1. 4H-silicon carbide, pair made of Mg replacing Si and Mg replacing Si, hk configuration on the Si sublattice, M = 2 μB (q = 0) and 3 μB (q = -1), metastable geometry in the 0 charge state: DFT-r2SCAN (remark: may be a broken-symmetry spin state; the spin is unsure; such energies were too low in their lab check) vertical optical emission energy, conduction band to defect, charge 0 before capture 1.99 eV, vertical optical transition energy for electron ionization at q = -1 2.41 eV, vertical emission energy for radiative capture of a hole by the defect in charge state -1 0.19 eV, Franck-Condon photoionization energy for hole release from charge 0 0.62 eV